An O atom (bonded to 1 In and 2 Ga; 2.86 Å from the defect) at an O vacancy (charge +2; the missing O was bonded to 2 In and 2 Ga; nearest metals Ga at 2.2 Å, In at 2.4 Å, In at 2.5 Å, Ga at 3.0 Å and Ga at 3.3 Å) in amorphous 2:3:1 indium-gallium-zinc oxide was studied in r2SCAN (remark: not checked against measurements; a learned potential made the glass; without the cell's charged background, about 0.2 eV higher per unit of positive charge; with the core hole its sign may differ), where its O 1s XPS binding energy shift (initial-state approximation) referenced to the mean of all O sites in the defect-free film equals 0.10 eV and its initial-state O 1s core-level binding energy shift relative to the same atom in the defect-free structure equals 0.20 eV.
Within r2SCAN, an O atom (bonded to 2 In and 2 Zn; 2.80 Å from the defect) at an O vacancy holding one H (charge +1; as H on metal; the missing O was bonded to 3 In and 2 Zn; nearest metals Zn at 1.9 Å, In at 2.1 Å, In at 2.5 Å, In at 2.7 Å and Zn at 2.7 Å) in In-Zn-O in the amorphous phase (In:Zn at. ratio 1:2) (remark: not checked against measurements; a learned potential made the glass; without the cell's charged background, about 0.2 eV higher per unit of positive charge; with the core hole its sign may differ) is found to have an O 1s XPS binding energy shift (initial-state approximation) referenced to the mean of all O sites in the defect-free film of 0.02 eV and an initial-state O 1s core-level binding energy shift relative to the same atom in the defect-free structure of 0.06 eV.
An O atom (bonded to 2 In and 2 Zn; to 1 In and 2 Zn without the defect; 3.11 Å from the defect) at an O vacancy (charge 0; the missing O was bonded to 2 In and 2 Zn; nearest metals In at 1.4 Å, Zn at 1.7 Å, In at 2.6 Å, Zn at 2.7 Å and Zn at 3.0 Å) in amorphous In-Zn oxide (In:Zn = 1:1) was studied in r2SCAN (remark: not checked against measurements; a learned potential made the glass; it may ionize in a larger cell; with the core hole its sign may differ), where its O 1s XPS binding energy shift (initial-state approximation) referenced to the mean of all O sites in the defect-free film equals 0.02 eV and its initial-state O 1s core-level binding energy shift relative to the same atom in the defect-free structure equals -0.07 eV.
Within r2SCAN, an O atom (bonded to 4 In; 2.78 Å from the defect) at an O vacancy (charge +2; the missing O was bonded to 4 In; nearest metals In at 2.1 Å, In at 2.4 Å, In at 2.6 Å, In at 3.1 Å and In at 3.1 Å) in In-Zn-O in the amorphous phase (In:Zn at. ratio 5:1) (remark: not checked against measurements; a learned potential made the glass; without the cell's charged background, about 0.2 eV higher per unit of positive charge; with the core hole its sign may differ) is found to have an O 1s XPS binding energy shift (initial-state approximation) referenced to the mean of all O sites in the defect-free film of 0.45 eV and an initial-state O 1s core-level binding energy shift relative to the same atom in the defect-free structure of 0.49 eV.
An O atom (bonded to 2 In and 2 Zn; 2.60 Å from the defect) at interstitial H (charge -1; as a hydroxyl; nearest metals Zn at 2.5 Å, Zn at 2.7 Å, In at 2.7 Å, In at 3.0 Å and In at 3.0 Å) in In-Zn-O in the amorphous phase (In:Zn at. ratio 2:1) was studied in r2SCAN (remark: not checked against measurements; a learned potential made the glass; the structure isn't a minimum in HSE06; it may ionize in a larger cell; metals trap two of the electrons, and in HSE06 such forms are almost never as stable as charge +1; includes a lasting rearrangement of the glass; without the cell's charged background, about 0.2 eV higher per unit of positive charge; with the core hole its sign may differ), where its O 1s XPS binding energy shift (initial-state approximation) referenced to the mean of all O sites in the defect-free film equals -0.02 eV and its initial-state O 1s core-level binding energy shift relative to the same atom in the defect-free structure equals 0.17 eV.
An O atom (bonded to 4 Zn; 3.21 Å from the defect) at an O vacancy (charge 0; the missing O was bonded to 1 Ga and 3 Zn; nearest metals Ga at 1.6 Å, Zn at 1.7 Å, Zn at 2.6 Å, Zn at 2.8 Å and Ga at 3.2 Å) in amorphous Ga-Zn oxide (Ga:Zn = 1:5) was studied in r2SCAN (remark: not checked against measurements; a learned potential made the glass; with the core hole its sign may differ), where its O 1s XPS binding energy shift (initial-state approximation) referenced to the mean of all O sites in the defect-free film equals -0.07 eV and its initial-state O 1s core-level binding energy shift relative to the same atom in the defect-free structure equals 0.14 eV.
Within r2SCAN, an O atom (neighbours Ga at 1.93 Å (which has 4 O), In at 2.04 Å (4 O), In at 2.20 Å (5 O), In at 2.50 Å (5 O); 2.03 Å from the defect) at an O vacancy (charge +2; the missing O was bonded to 1 In, 1 Ga and 1 Zn; nearest metals Ga at 2.1 Å, Zn at 2.1 Å, In at 2.2 Å, Ga at 3.1 Å and Ga at 3.3 Å) in amorphous 3:2:1 indium-gallium-zinc oxide (remark: not checked against measurements; a learned potential made the glass; without the cell's charged background, about 0.2 eV higher per unit of positive charge; with the core hole its sign may differ) is found to have an O 1s XPS binding energy shift (initial-state approximation) referenced to the mean of all O sites in the defect-free film of 1.12 eV and an initial-state O 1s core-level binding energy shift relative to the same atom in the defect-free structure of 1.45 eV.
An O atom (bonded to 1 In and 2 Ga; 2.55 Å from the defect) at an O vacancy with one H 2.1 Å away (charge -1; as H on metal; the missing O was bonded to 1 In, 1 Ga and 1 Zn; the metals nearest to the vacant site are Zn at 1.5 Å, Ga at 1.6 Å, In at 2.4 Å, Ga at 3.1 Å and Zn at 3.3 Å) in amorphous 1:3:2 indium-gallium-zinc oxide was studied in r2SCAN (remark: not checked against measurements; a learned potential made the glass; the structure isn't a minimum in HSE06; metals trap two of the electrons, and in HSE06 such forms are almost never as stable as charge +1; without the cell's charged background, about 0.2 eV higher per unit of positive charge; with the core hole its sign may differ), where its O 1s XPS binding energy shift (initial-state approximation) referenced to the mean of all O sites in the defect-free film equals 0.61 eV and its initial-state O 1s core-level binding energy shift relative to the same atom in the defect-free structure equals 0.34 eV.
An O atom (bonded to 4 Zn; 2.82 Å from the defect) at interstitial H (charge -1; as a hydroxyl; nearest metals Zn at 2.3 Å, Zn at 2.4 Å, Zn at 2.4 Å, In at 2.7 Å and Zn at 2.8 Å) in In-Zn-O in the amorphous phase (In:Zn at. ratio 1:3) was studied in r2SCAN (remark: not checked against measurements; a learned potential made the glass; it may ionize in a larger cell; metals trap two of the electrons, and in HSE06 such forms are almost never as stable as charge +1; includes a lasting rearrangement of the glass; without the cell's charged background, about 0.2 eV higher per unit of positive charge; with the core hole its sign may differ), where its O 1s XPS binding energy shift (initial-state approximation) referenced to the mean of all O sites in the defect-free film equals -0.41 eV and its initial-state O 1s core-level binding energy shift relative to the same atom in the defect-free structure equals -0.28 eV.
Within r2SCAN, an O atom (neighbours Ga at 1.84 Å (which has 3 O), In at 2.15 Å (6 O), In at 2.16 Å (5 O); 2.44 Å from the defect) at an O vacancy holding one H (charge -1; as H on metal; the missing O was bonded to 2 In and 1 Ga; nearest metals Ga at 1.5 Å, In at 1.8 Å, In at 2.3 Å, Ga at 3.0 Å and Ga at 3.3 Å) in In-Ga-O in the amorphous phase (In:Ga at. ratio 1:1) (remark: not checked against measurements; a learned potential made the glass; it may ionize in a larger cell; metals trap two of the electrons, and in HSE06 such forms are almost never as stable as charge +1; without the cell's charged background, about 0.2 eV higher per unit of positive charge; with the core hole its sign may differ) is found to have an O 1s XPS binding energy shift (initial-state approximation) referenced to the mean of all O sites in the defect-free film of -0.74 eV and an initial-state O 1s core-level binding energy shift relative to the same atom in the defect-free structure of -0.56 eV.
An O atom (bonded to 2 Ga and 1 Zn; to 3 Ga and 1 Zn without the defect; 2.64 Å from the defect) at an O vacancy (charge +2; the missing O was bonded to 2 Ga and 2 Zn; nearest metals Ga at 2.2 Å, Zn at 2.4 Å, Ga at 2.4 Å, Zn at 2.7 Å and Zn at 2.8 Å) in Ga-Zn-O in the amorphous phase (Ga:Zn at. ratio 2:1) was studied in r2SCAN (remark: not checked against measurements; a learned potential made the glass; without the cell's charged background, about 0.2 eV higher per unit of positive charge; with the core hole its sign may differ), where its O 1s XPS binding energy shift (initial-state approximation) referenced to the mean of all O sites in the defect-free film equals -0.04 eV and its initial-state O 1s core-level binding energy shift relative to the same atom in the defect-free structure equals -0.26 eV.
Within r2SCAN, an O atom (bonded to 3 In and 1 Ga; 3.71 Å from the defect) at interstitial H (charge -1; as a hydroxyl; nearest metals Ga at 2.3 Å, Ga at 2.5 Å, In at 2.5 Å, Ga at 2.9 Å and In at 3.0 Å) in In-Ga-O in the amorphous phase (In:Ga at. ratio 1:2) (remark: not checked against measurements; a learned potential made the glass; metals trap two of the electrons, and in HSE06 such forms are almost never as stable as charge +1; includes a lasting rearrangement of the glass; without the cell's charged background, about 0.2 eV higher per unit of positive charge; with the core hole its sign may differ) is found to have an O 1s XPS binding energy shift (initial-state approximation) referenced to the mean of all O sites in the defect-free film of -0.06 eV and an initial-state O 1s core-level binding energy shift relative to the same atom in the defect-free structure of 0.16 eV.